First-principles data

According to DFT-r2SCAN, Zn<sub>7</sub>Cu<sub>2</sub>Pd<sub>2</sub> [Imm2, no. 44] has a zz component of the Pd electric-field-gradient tensor in its principal axis system of 4.55 ×10²¹ V/m², an EFG asymmetry parameter η at the Pd site of 0.69, a Pd quadrupolar coupling magnitude of 72.7 MHz and a highest ν<sub>NQR</sub>(Pd) of 20.2 MHz.
According to r2SCAN+rVV10, Bi<sub>3</sub>Sn<sub>2</sub>Au<sub>4</sub> [C2/m, no. 12] has a shortest Au–Sn distance of 2.78 angstrom and a shortest Au–Bi distance of 2.86 angstrom.